Computed values

SnAg4Mg in F-43m, #216 | PBEsol | atomic volume 19.0 Å^3/atom
PbSn8Ge in P4/m, #83 | r2SCAN (remark: doubtful: the cell and its end members may not have kept one structure) | enthalpy of mixing ΔH_mix from the I4/m end members Sn4Pb and Sn4Ge 5.950 meV per atom
La3MoO6 in R-3 | CHGNet 0.3.0 (machine-learned potential) (remark: not the ground state; doubtful: it relaxed to a cell whose proportions differ from the given one's by over 8%) | atomic volume 16.2 Å^3/atom
Ti2PdN in R-3m | PBEsol (remark: without LO-TO splitting) | highest-frequency Γ mode without LO–TO splitting 613 cm⁻¹
Sn6SiO8 in F-43m, #216 | r2SCAN (remark: doubtful: it includes the strain energy of another functional's geometry) | formation energy from the elements -1.67 eV atom⁻¹
MgAg2SnSSe3 in Cm | MS2 | computed band gap E_g 0.50 eV
Ba3S2Te in P-3m1, #164 | PBEsol on HSE06 bands + spin-orbit coupling | mean mobility of electrons over crystal directions at 300 K 40.67 cm²/Vs | electron mobility (⊥ c, 300 K) 41.08 cm²/Vs | mobility of electrons parallel to the c axis at T = 300 K 39.86 cm²/Vs
Sn2AgAu2 in P-3m1, #164 | r2SCAN+D3(BJ) | electronic DOS in a window of about ±0.2 eV centered on the Fermi energy 0.326 states/eV per atom